{"compound": "Sr3Cu2In4", "space_group": "C2/m", "system": "(110) surface, 17.2 Å film", "method": "PET-MAD-S 1.6 (machine-learned potential)", "remark": "doubtful: the cells may differ in a second way, such as a distortion that only some of them made, so their differences needn't come from the stated change", "surface energy [J/m²]": 0.64}
{"compound": "Zr2FeSi2", "space_group": "P4/mbm", "system": "(100) surface, 6.1 Å film", "method": "BEEF-vdW", "remark": "doubtful: it includes the strain energy of another functional's geometry", "surface energy [J/m²]": 2.26}